First-principles data

Within DFT-r2SCAN, IrCu3Al4 (No. 229) is found to have a volume of 13.1 Å³/atom.

Within DFT-r2SCAN, Ta3Re3SiB2 (No. 189) is found to have a shear modulus of 184.3 GPa and a Young's modulus of 460 GPa.